When a nearest-neighbor Sc_{Hf}–Y_{Hf} pair in baddeleyite-type hafnium oxide (charge -1, spin 1/2, about C1 symmetry, nucleus: Hf with 7 O at 2.03 to 2.22 Å, 2.22 Å from the atom with the most spin) is calculated with HSE (remark: this charge is never the stable one; the isotropic part lacks core polarization), the isotropic ¹⁷⁷Hf hyperfine coupling a is -14.7 MHz and the axial ¹⁷⁷Hf hyperfine coupling b (A∥ = a + 2b) is -0.67 MHz.